Computed values

Formula & Space group & Theory & Result \\
\hline
hexagonal Pt₂SiSr & P6₂22 & r2SCAN & electronic density of states N(EF) with SO coupling 0.35 per eV per atom \\
orthorhombic CoPtRhTi & Pmmm & r2SCAN & electronic density of states N(EF) with SO coupling 0.43 per eV per atom; atomization energy per atom with SOC 5.60 eV atom⁻¹ \\
Ca2Ir3CuSi4 & P-4m2 & r2SCAN & electronic density of states N(EF) with SO coupling 0.51 per eV per atom; atomization energy per atom with SOC 5.36 eV atom⁻¹ \\
tetragonal ordered Hf₀.₅Zr₁.₅Pd & P4mm & r2SCAN & electronic density of states N(EF) with SO coupling 0.60 per eV per atom \\
Fe2Rh5Pt & I4/mmm & r2SCAN & electronic density of states N(EF) with SO coupling 0.73 per eV per atom; atomization energy per atom with SOC 5.23 eV atom⁻¹ \\
orthorhombic Rh₂SnY₆ & Immm & r2SCAN & electronic density of states N(EF) with SO coupling 0.66 per eV per atom \\
monoclinic Co₅RuTe₁₂ & C2/m & r2SCAN+rVV10 & electronic density of states N(EF) with SO coupling 0.54 per eV per atom \\
monoclinic AuBaBi₂Pd & P2₁/m & r2SCAN+rVV10 & electronic density of states N(EF) with SO coupling 0.47 per eV per atom \\
monoclinic PSiTe₂Th₄ & P2/m & r2SCAN+rVV10 & electronic density of states N(EF) with SO coupling 0.64 per eV per atom \\
AgInSbS4 & Imma & r2SCAN & electronic density of states N(EF) with SO coupling 0.41 per eV per atom \\
Ag2AuS2 & I4/mmm & r2SCAN+rVV10 & electronic density of states N(EF) with SO coupling 0.21 per eV per atom \\
orthorhombic Ge₄Hf₂Ni₄Ti & Immm & r2SCAN & electronic density of states N(EF) with SO coupling 0.28 per eV per atom \\
tetragonal Mn₂Pd₉W & P4/mmm & r2SCAN & electronic density of states N(EF) with SO coupling 0.44 per eV per atom \\
cubic IrMoTi₂ & Fm3̄m & r2SCAN & electronic density of states N(EF) with SO coupling 0.90 per eV per atom \\
orthorhombic Pt₄RhW & Pmmm & r2SCAN & electronic density of states N(EF) with SO coupling 0.77 per eV per atom; atomization energy per atom with SOC 5.76 eV atom⁻¹ \\
monoclinic In₂SbSnTe₄ & P2/m & r2SCAN+rVV10 & electronic density of states N(EF) with SO coupling 0.37 per eV per atom \\